Simulation summary

Task: estimate the HSE06+BSE result for ZrGeO4 in I41/a.
Answer: Eb^exc of the direct-exciton ground state 0.478 eV, optical gap (lowest bright exciton) 5.415 eV, onset of the high-absorption region (α ≥ 10/μm) 5.306 eV, R(589 nm) 13.96 % and index of refraction n for 589 nm light 2.193

Q: What does HSE06+BSE give for Al2NbVO8 in No. 216 (1 + 1 superlattice)?
A: The Eb^exc of the direct-exciton ground state is 1.605 eV, the optical gap (lowest bright exciton) is 3.213 eV and the refractive index at λ = 589 nm from the Bethe–Salpeter equation is 2.114.

Task: estimate the HSE06+BSE result for CaMgPN3 in No. 8 (2 + 2 superlattice).
Answer: Eb^exc of the direct-exciton ground state 0.693 eV, R(589 nm) 13.61 % and index of refraction n for 589 nm light 2.169

Task: estimate the HSE06+BSE result for BaHgO2 in R-3m.
Answer: Eb^exc of the direct-exciton ground state 1.481 eV, optical gap (lowest bright exciton) 3.425 eV, onset of the high-absorption region (α ≥ 10/μm) 3.276 eV, R(589 nm) 11.61 % and index of refraction n for 589 nm light 2.033

Measurements on Gd2O3 (C, Ia-3) find a refractive index of 1.977 (at 589 nm).
Q: What does HSE06+BSE give for A-type Gd2O3 (remark: doubtful)?
A: The Eb^exc of the direct-exciton ground state is 0.780 eV and the refractive index at λ = 589 nm from the Bethe–Salpeter equation is 2.093.

Q: What does G0W0+BSE give for NaLiTa2O6 in No. 146 (1 + 1 superlattice)?
A: The Eb^exc of the direct-exciton ground state is 0.574 eV, the optical gap (lowest bright exciton) is 4.556 eV and the refractive index at λ = 589 nm from the Bethe–Salpeter equation is 2.261.